YCoSi in Pnma
functional: DFT-r2SCAN
density: 5.80 g/cm³
energy above competing phases: 41 meV/atom
cohesive energy: 5.17 eV/atom
states at Fermi level: 0.70 per eV per atom